When Im-3m Ta(111) on P-3m1 AgScSe2(10-12) is calculated with r2SCAN+rVV10 (remark: this method failed a lab check: work of separation), the work per unit area to separate the interface into two free surfaces is 2.37 J m⁻². When a beryllium sulfide (110)/ruthenium diarsenide (001) stack, coincidence cell 3 is calculated with r2SCAN+rVV10, the work per unit area to separate the interface into two free surfaces is 0.778 J m⁻², the d_min (film–substrate) is 2.20 Å and the interface dipole is -0.0176 eV. When a barium telluride (100)/tin dioxide (100) stack is calculated with r2SCAN+rVV10, the work per unit area to separate the interface into two free surfaces is 0.885 J m⁻², the d_min (film–substrate) is 2.56 Å and the interface dipole is -1.89 eV. When a Ni3Sn4 (001)/Co2FeSi (100) stack is calculated with r2SCAN+rVV10, the work per unit area to separate the interface into two free surfaces is 4.04 J m⁻², the d_min (film–substrate) is 2.51 Å and the Φ(Ni3Sn4) − Φ(Co2FeSi) is 0.177 eV. We ran r2SCAN+rVV10 on a platinum (111)/tin selenide (100) (Pnma) stack (remark: this method failed a lab check: work of separation) and found that its work per unit area to separate the interface into two free surfaces is 1.58 J m⁻². We ran r2SCAN+rVV10 on a hafnium nitride (100)/Cu2SnTe3 (010) stack and found that its work per unit area to separate the interface into two free surfaces is 1.22 J m⁻², its d_min (film–substrate) is 2.81 Å and its Φ(HfN) − Φ(Cu2SnTe3) is -2.30 eV. When a tantalum carbide (100)/barium oxide (100) stack is calculated with r2SCAN+rVV10 (remark: this method failed a lab check: work of separation), the work per unit area to separate the interface into two free surfaces is 0.855 J m⁻². When a copper aluminum disulfide (101)/sodium iodide (100) stack, coincidence cell 2 is calculated with r2SCAN+rVV10, the work per unit area to separate the interface into two free surfaces is 0.250 J m⁻², the d_min (film–substrate) is 2.64 Å and the interface dipole is 0.812 eV. When an iridium oxide (100)/aluminum phosphide (110) stack is calculated with r2SCAN+rVV10 (remark: this method failed a lab check: work of separation), the work per unit area to separate the interface into two free surfaces is 2.96 J m⁻². We ran r2SCAN+rVV10 on a CoGa3 (100)/CaAg (001) stack and found that its work per unit area to separate the interface into two free surfaces is 1.97 J m⁻², its d_min (film–substrate) is 2.60 Å and its Φ(CoGa3) − Φ(CaAg) is 1.23 eV. When P4/n SrBr2(001) on F-43m GaAs(110) is calculated with r2SCAN+rVV10, the work per unit area to separate the interface into two free surfaces is 0.345 J m⁻², the d_min (film–substrate) is 2.48 Å and the interface dipole is 0.0407 eV. We ran r2SCAN+rVV10 on P4/nmm LaOF(100) on Pn-3m Cu2O(110) and found that its work per unit area to separate the interface into two free surfaces is 1.64 J m⁻², its d_min (film–substrate) is 1.79 Å and its interface dipole is -1.54 eV. We ran r2SCAN+rVV10 on the titanium aluminide (101)/Al-ended vanadium aluminum carbide (0001) interface and found that its reversible work per unit area to separate the interface into two free surfaces is 3.11 J m⁻², its min(W_sep, 2γ_metal) is 3.11 J m⁻², its Young contact angle θ_Y is 58.6 deg and its film–substrate separation is 2.35 Å. We ran r2SCAN+rVV10 on Pm-3m SrHg(110) on Pm-3m SrTl(110) and found that its work per unit area to separate the interface into two free surfaces is 1.38 J m⁻², its d_min (film–substrate) is 3.43 Å and its Φ(SrHg) − Φ(SrTl) is -0.404 eV. We ran r2SCAN+rVV10 on a cubic copper(I) iodide (110)/magnesium pyrovanadate (001) stack and found that its work per unit area to separate the interface into two free surfaces is 0.243 J m⁻², its d_min (film–substrate) is 2.00 Å and its interface dipole is 0.502 eV. When a sodium (100)/CoPt (001) stack is calculated with r2SCAN+rVV10, the work per unit area to separate the interface into two free surfaces is 1.90 J m⁻², the d_min (film–substrate) is 2.83 Å and the Φ(Na) − Φ(CoPt) is -2.55 eV.